formula	space group	case	method	result
VB3	C2/m, #12	-	MACE-MPA-0 (machine-learned potential)	shear modulus (Hill average) 211.0 GPa; Young's modulus (Hill average) 512.5 GPa; Poisson's ratio (Hill average) 0.215; longitudinal speed of sound in a polycrystal 11.51 km/s; transverse speed of sound in a polycrystal 6.936 km/s; elastic Debye temperature 1147 K
NiFe2Mn	P4mm, #99	(110) slab, 3.4 Å thick film	r2SCAN	density of states within about 0.2 eV of the Fermi level 0.839 states/eV per atom; spin polarisation near the Fermi level -66.15 %; largest spin moment on one atom 3.905 μB